* BaTiS4 (C2/c, monoclinic), +2% isotropic strain within the (100) plane: PBEsol elastic strain energy 4.749 meV per atom, mean in-plane stress (negative in compression) 1.460 GPa
* GeAs2Te4 (R-3m, rhombohedral), -1% isotropic strain within the (0001) plane: rev-vdW-DF2 elastic strain energy 1.517 meV per atom, mean in-plane stress (negative in compression) -0.877 GPa
* GeSe2 (Fdd2), +1.2% biaxial strain in the (100) plane: r2SCAN elastic strain energy 0.643 meV per atom, mean in-plane stress (negative in compression) 0.361 GPa
* stannite Cu2HgGeS4, -1% isotropic strain within the (100) plane: r2SCAN elastic strain energy 1.005 meV per atom, mean in-plane stress (negative in compression) -0.817 GPa
* Ge3Si2C (P3m1, trigonal), -2% isotropic strain within the (10-10) plane: PET-OMAD-S (machine-learned potential) elastic strain energy 9.186 meV per atom, mean in-plane stress (negative in compression) -4.147 GPa
* Cd2Hg3S5 (R3m), +2.4% uniaxial strain along [1-100]: SOGGA elastic strain energy 2.003 meV per atom, uniaxial normal stress (compression negative) 1.161 GPa
* elemental silver (Ag) (Fm-3m, cubic), +1.5% isotropic strain within the (111) plane: MACE-MPA-0 (machine-learned potential) elastic strain energy 3.399 meV per atom, mean in-plane stress (negative in compression) 1.917 GPa
* iron disilicide (FeSi2) (Cmce, orthorhombic), -2% isotropic strain within the (010) plane: CHGNet 0.3.0+D3(BJ) (machine-learned potential) elastic strain energy 6.371 meV per atom, mean in-plane stress (negative in compression) -4.659 GPa
* Co3Ni7 (Amm2, orthorhombic), [100] axis strained uniaxially by +1%: EAM (force field) elastic strain energy 0.898 meV per atom, uniaxial normal stress (compression negative) 2.588 GPa
* NiAgCu6 (Pmm2, orthorhombic), +2% isotropic strain within the (010) plane: EAM (force field) elastic strain energy 6.066 meV per atom, mean in-plane stress (negative in compression) 3.528 GPa
* elemental bismuth-I, [11-20] axis strained uniaxially by +0.75%: PBEsol elastic strain energy 0.314 meV per atom, uniaxial normal stress (compression negative) 0.404 GPa
* ZrGeSiN4 (Imma, orthorhombic), -0.5% isotropic strain within the (001) plane: MACE-MPA-0 (machine-learned potential) elastic strain energy 0.548 meV per atom, mean in-plane stress (negative in compression) -1.570 GPa
* Sc3TiSn2N2 (P3m1, trigonal), -0.8% isotropic strain within the (0001) plane: SevenNet-l3i5 (machine-learned potential) elastic strain energy 1.402 meV per atom, mean in-plane stress (negative in compression) -1.711 GPa
* MgPb3Sn2Se6 (P3m1), -1% uniaxial strain along [11-20]: r2SCAN elastic strain energy 0.491 meV per atom, uniaxial normal stress (compression negative) -0.591 GPa
* Hf5Au3 (P4/mmm, tetragonal), +3% shear, axes [110] and [001]: PET-MAD-S 1.6 (machine-learned potential) elastic strain energy 4.047 meV per atom, shear stress τ 2.170 GPa
* Ta6Al7 (R-3m, rhombohedral), uniaxially strained by -3% along [11-20], zero transverse strain: PET-OMat-S (machine-learned potential) elastic strain energy 14.01 meV per atom, uniaxial normal stress (compression negative) -9.607 GPa